Calculated properties

Compound; System; Theory; Remark; XPS chemical shift of Ni 2p3/2 from the substrate component [eV]; Initial-state contribution to the Ni 2p3/2 core-level shift relative to the substrate peak [eV]; Screening component of the substrate-referenced nickel 2p3/2 binding-energy shift [eV]
clean NiSi(010) surface (indexed in Pnma with b as the shortest axis); "surface Ni atom (bonded to H and 4 Si, and to Al of the adsorbate; 0.2 Å above the adsorbate-free surface's top heavy atom) beside reacted AlMe3 (split into C2H6Al (on Ni and Si) and CH3 (on Si)), adsorbate coverage of 0.89 per nm²"; r²SCAN ΔSCF on r²SCAN+rVV10 geometries; "its lab check passed, but had no case like this; the thin slab distorts; the surface is metastable, as it has a lower form; other products may be lower"; -0.39; -0.44; 0.05